First-principles data

Task: estimate the PBEsol result for wurtzite magnesium telluride (-3% strain applied along the [11-20] axis).
Answer: calculated band gap 2.29 eV
As measured, unstrained MgTe (β, wurtzite, P63mc) has a band gap of 3.49 eV (direct).

Task: estimate the HSE06 result for CoNi2Ag3Sn6 in Pm.
Answer: calculated band gap 0.00 eV

Task: estimate the HSE06 result for NbWMn4 in P-3m1 (+1% biaxial strain in the (0001) plane).
Answer: calculated band gap 0.00 eV

Task: estimate the HSE06 result for tetragonal BiLu2O2 in I4/mmm.
Answer: calculated band gap 0.00 eV
As measured, it has a band gap of 0 eV (ThCr2Si2 type, a metal, no gap).

Task: estimate the GW (G0W0 from PBE) result for cubic CsPbCl3 in Pm-3m (+3% uniaxial strain along [110]).
Answer: calculated band gap 3.35 eV

Task: estimate the r2SCAN-L result for MoTiSe3Te in Cm.
Answer: calculated band gap 0.00 eV

Q: What does HSE06 give for tetragonal tristrontium aluminate in I4/mmm (+2.4% biaxial strain parallel to (100))?
A: The calculated band gap is 3.46 eV.
Experiment gives unstrained Sr3Al2O6 (Pa-3) a band gap of 6.3 eV.

Q: What does r2SCANh give for rhombohedral B2O6PbSr in R-3 (+1.5% biaxial strain parallel to (0001))?
A: The calculated band gap is 3.42 eV.